Computed values

Calculations on an adatom of Ga on free-standing monolayer 2H-MoS2 with DFT-HSE06 (remark: such sites, shapes and spins missed their lab check) yield a height of gallium above the surface atomic plane of the 2D layer (charge state 0) of 1.96 Å and a Bader partial charge on the Ga atom, cell charge 0 of 0.70 e.